Simulation summary

When vanadium(II) phosphate in Cmce is calculated with HSE06, the formation energy is -2.5 eV per atom.